Simulation summary

bare, unpassivated (001) surface of the C54 polymorph of TiSi2, Ga atom (bonded to 3 C, and to Si and Ti of the surface) of intact adsorbed GaMe3, coverage 0.64 per nm²; RPBE ΔSCF on r²SCAN+rVV10 geometries (remark: not checked against measurements; the thin slab distorts; the surface is metastable, as it has a lower form; at best metastable, as a reacted form is lower); core-level Ga 2p3/2 binding-energy shift (relative to Ga bonded to 3 C in gaseous GaMe3, after adding the adsorbate-free surface's work function): -3.10 eV
bare, unpassivated amorphous InGaZnO4, surface Ga atom (bonded to 3 O, and to F of the adsorbate; 1.1 Å below the adsorbate-free surface's top heavy atom) beside intact adsorbed MoF6, coverage 0.86 per nm²; HSE06 ΔSCF on r²SCAN+rVV10 geometries (remark: its lab check passed, but had no case like this; one small patch, and a learned potential made the glass; partly dissociated, with a bond stretched by over 18%; a bond of the surface opens); XPS chemical shift of Ga 2p3/2 from the substrate component: 1.07 eV
fluorinated β-Ga2O3(010), with 2.9 terminal F and 8.7 bridging F per nm², surface Ga atom (bonded to 5 O and F; 2.9 Å below the surface's top heavy atom; one of 4 alike); r²SCAN ΔSCF on r²SCAN+rVV10 geometries (remark: its lab check passed, but had no case like this; the surface is metastable, as it has a lower form); XPS chemical shift of Ga 2p3/2 from the substrate component: 0.07 eV; initial-state contribution to the Ga 2p3/2 core-level shift relative to the substrate peak: -0.13 eV; final-state (screening) contribution to the Ga 2p3/2 binding energy shift from the substrate line: 0.20 eV
pristine monoclinic HfO2(-111), Ga atom (bonded to 3 C, and to O of the surface) of intact adsorbed GaEt3, coverage 0.76 per nm²; r²SCAN ΔSCF on r²SCAN+rVV10 geometries (remark: not checked against measurements); core-level Ga 2p3/2 binding-energy shift (relative to Ga bonded to 3 C in gaseous GaEt3): -1.68 eV; initial-state part of the Ga 2p3/2 shift (relative to Ga bonded to 3 C in gaseous GaEt3): -0.52 eV; final-state (screening) part of the Ga 2p3/2 shift (relative to Ga bonded to 3 C in gaseous GaEt3): -1.16 eV
bare GaN(10-10), surface Ga atom (bonded to 3 N, and to Cl of the adsorbate; 0.1 Å below the adsorbate-free surface's top heavy atom) beside reacted SiH2Cl2 (split into ClH2Si (on Ga and N) and Cl (on Ga)), coverage 1.01 per nm²; PBEsol ΔSCF on r²SCAN+rVV10 geometries (remark: its lab check passed, but had no case like this; other products may be lower); XPS chemical shift of Ga 2p3/2 from the substrate component: 0.42 eV
(110) surface of molybdenum with a 2×1 superstructure of oxygen in threefold hollows at half-monolayer coverage, Ga atom (bonded to 3 C, and to O of the surface) of intact adsorbed GaMe3, coverage 0.89 per nm²; RPBE ΔSCF on r²SCAN+rVV10 geometries (remark: not checked against measurements; at best metastable, as a reacted form is lower); core-level Ga 2p3/2 binding-energy shift (relative to Ga bonded to 3 C in gaseous GaMe3, after adding the adsorbate-free surface's work function): -1.56 eV
bare NiAl(110), Ga atom (in C2H6Ga; bonded to 2 C, and to 2 Ni of the surface) of reacted GaMe3 (split into C2H6Ga (on Ni) and CH3 (on Al and Ni)), coverage 1.08 per nm²; RPBE ΔSCF on r²SCAN+rVV10 geometries (remark: not checked against measurements; other products may be lower); core-level Ga 2p3/2 binding-energy shift (relative to Ga bonded to 3 C in gaseous GaMe3, after adding the adsorbate-free surface's work function): -2.24 eV
pristine GaAs (110) facet, surface Ga atom (bonded to 3 As, and to Cl of the adsorbate; 0.5 Å below the adsorbate-free surface's top heavy atom) beside intact adsorbed HfCl4, coverage 0.74 per nm²; HSE06 ΔSCF on r²SCAN+rVV10 geometries (remark: its lab check passed, but had no case like this); XPS chemical shift of Ga 2p3/2 from the substrate component: 0.22 eV
α-cristobalite SiO2(101) with 4.9 single silanols per nm², Ga atom (bonded to 3 C, and to O of the surface) of intact adsorbed GaMe3, coverage 0.61 per nm²; PBEsol ΔSCF on r²SCAN+rVV10 geometries (remark: not checked against measurements); ΔBE(Ga 2p3/2) relative to Ga bonded to 3 C in GaMe3(g): -1.24 eV
hydroxylated α-Al2O3(0001) termination with 15.3 μ-OH/nm², Ga atom (bonded to C, and to O of the surface) of intact adsorbed GaMe, coverage 0.73 per nm²; PBEsol ΔSCF on r²SCAN+rVV10 geometries (remark: not checked against measurements); core-level Ga 2p3/2 binding-energy shift (relative to Ga bonded to C in gaseous GaMe): -2.81 eV
clean Rh(111) surface, Ga atom (in C2H5Ga; bonded to C, and to 3 Rh of the surface) of reacted GaEt3 (split into C2H5Ga (on Rh) and 2 × C2H5 (on Rh)), coverage 1.01 per nm²; r²SCAN ΔSCF on r²SCAN+rVV10 geometries (remark: not checked against measurements; other products may be lower); core-level Ga 2p3/2 binding-energy shift (relative to Ga bonded to 3 C in gaseous GaEt3, after adding the adsorbate-free surface's work function): -1.56 eV; initial-state part of the Ga 2p3/2 shift (relative to Ga bonded to 3 C in gaseous GaEt3, after adding the adsorbate-free surface's work function): 1.47 eV; final-state (screening) part of the Ga 2p3/2 shift (relative to Ga bonded to 3 C in gaseous GaEt3, after adding the adsorbate-free surface's work function): -3.03 eV
β-Si3N4(0001) with 6.0 NH2 and 6.0 NH per nm², Ga atom (in C4H10Ga; bonded to 2 C, and to 2 N of the surface) of the adsorbed product of the step N-H* + GaEt3 → N-GaEt2* + C2H6, coverage 0.67 per nm²; HSE06 ΔSCF on r²SCAN+rVV10 geometries (remark: not checked against measurements; the product may have lower forms); core-level Ga 2p3/2 binding-energy shift (relative to Ga bonded to 3 C in gaseous GaEt3): -2.43 eV
Si(100)-(2×1), with one OH and one H on each dimer, and every OH on the same side of the row, Ga atom (bonded to 3 C, and to O of the surface) of intact adsorbed GaEt3, coverage 0.85 per nm²; PBEsol ΔSCF on r²SCAN+rVV10 geometries (remark: not checked against measurements); core-level Ga 2p3/2 binding-energy shift (relative to Ga bonded to 3 C in gaseous GaEt3): -2.15 eV